[rev-vdW-DF2] PbHfCO (space group No. 156): calculated energy gap = 0.0 eV
[PET-OMat-S (machine-learned potential)] CSi₃ (space group No. 44): volume = 15 Å³ per atom
[RPBE] LaBiGa₂O₆ (space group No. 155): volume = 13 Å³ per atom
[PBE+D3(BJ)] Ga₄TeSe₂S (space group No. 156), -1.2% biaxial strain parallel to (0001): out-of-plane strain ε⊥ for the (0001) orientation = 0.751 %